Simulation summary

Calculations on Pt(111) with adsorbed BF3 with rev-vdW-DF2 yield a F–B bond distance in the adsorbate of 1.32 angstrom.

Calculations on Ca in solid solution in niobium (Nb) (#229) with r²SCAN (remark: this method missed its lab check on differences between solutes) yield an equilibrium Ea for diffusion via vacancies, from the ground-state site of 2.72 eV.

With rev-vdW-DF2, we obtain for an ordered monolayer of the phosphonic acid C11H26NO3P (R-PO(OH)2 → RPO3H* + ½ H2, R = 11-aminoundecyl) on bare Ir(111) (3.93 molecules per nm², 1 per cell) (remark: not checked against measurements; a thicker slab probably binds a little more strongly) a grafting energy per molecule from the vapour onto the ungrafted surface (favourable when negative) of -2.24 eV and a monolayer formation energy per unit area from the uncoated surface and the gas (negative if favourable) of -8.8 eV/nm².

With r2SCAN+rVV10, we obtain for a C atom (bonded to 2 H, N and C; one of 4 alike) of intact adsorbed Zr(NEtMe)4 on SiO2 (amorphous, dried, strained and exposed Si, free OH: 1.4/nm²) (coverage = 0.69/nm2) (remark: one small patch, and a learned potential made the glass; the surface is metastable, as it has a lower form; at best metastable, as a reacted form is lower) a C–H bond length of 1.10 angstrom, a C–N bond length of 1.45 angstrom, a C–C bond length of 1.51 angstrom and a Δz above the uppermost heavy atom of the adsorbate-free surface of 2.4 angstrom.